DFT results

Calculations on Ca₂InBi₄ (space group I4/mmm, #139) with r2SCAN+rVV10 yield an interband ε2 (3 eV) of 5.0 and an interband ε2 (5 eV) of 6.1.